First-principles data

epsilon-silver vanadium oxide in C2/m / GGA-PBE / ΔEf -1.92 eV per atom
V2O3F in C2/m / r2SCAN+U / ΔEf -2.67 eV per atom
BeRuSc2C2 in P4/mmm / a learned potential, on a structure that the potential relaxed and DFT didn't / V_MLIP (MLIP-relaxed geometry, not DFT-relaxed) 12.95 Å³ per atom / E_f (MLIP energy and geometry, not DFT-relaxed) -0.356 eV per atom / ΔE_MLIP vs. competing phases (MLIP-relaxed, not DFT-relaxed) 194 meV per atom
ZnCa2H6 in Fm-3m / r²SCAN / D_calc 2.80 g/cm3 / energy above the lowest-energy combination of other phases 92 meV per atom / atomisation energy per atom 2.56 eV per atom
In3Ir6Li7 in R-3m / r²SCAN / ΔEf -0.16 eV per atom
melilite-type MnSr2Ge2O7 / r2SCAN+U / ΔEf -2.51 eV per atom
Co8H in P-3m1 / r²SCAN / net magnetic moment μ 1.59 μB/atom
LiGdO2 in P21/c / r²SCAN / cell volume per atom 13.6 Å³ per atom
vacancy-ordered double perovskite cesium hexachlorotitanate / GGA-PBE / net magnetic moment μ 0.00 μB/atom
CaLi4O3 in R-3m / r2SCAN+U ΔSCF / Eu(II) luminescence Stokes shift 0.29 eV / depth of the Eu²⁺ 5d level below the conduction band minimum 0.84 eV
Nb2CuS4 in Pnnm / r2SCAN+rVV10 / cell volume per atom 16.9 Å³ per atom
CdSbO3 in R3 / r2SCAN+D4 / D_calc 7.00 g/cm3 / energy above the lowest-energy combination of other phases 122 meV per atom